According to DFT (r2SCAN), orthorhombic calcium orthostannate (Pbam) has a Frohlich parameter (hole) of 5.0 and a Fröhlich α for electrons of 1.7.

According to r2SCAN+rVV10, orthorhombic BaAu2GeS4 (I222) has a cv at 298 K of 0.250 J/(g K).

According to r2SCAN+rVV10, orthorhombic C3H5NO2SZn (P212121) (remark: without LO-TO splitting) has a highest Γ-point phonon frequency of 3537 1/cm.

At the DFT (r2SCAN) level, MgSbAsO6 (P-31c) (at 600 K) shows a third-order force as a percentage of the second-order force for classical thermal displacements of 16, a percentage contribution of four-phonon processes to the scattering of heat-carrying phonons of 7 and a percentage contribution of tunneling to thermal conductivity of 9.